| formula | symmetry | case | functional | remark | result |
|---|---|---|---|---|---|
| ZrTiC2 | Pmmn | (010) surface, 6.8 Å film | DFT (r2SCAN) | - | near-Fermi-level density of states (DOS, window half-width ≈ 0.2 eV) 0.157 states/eV per atom |
| thorium diantimonide (ThSb2) | P4/nmm | (100) surface, 4.4 Å thick layer | rev-vdW-DF2 | doubtful: it includes the strain energy of another functional's geometry | specific surface energy 1.0 J m-2 |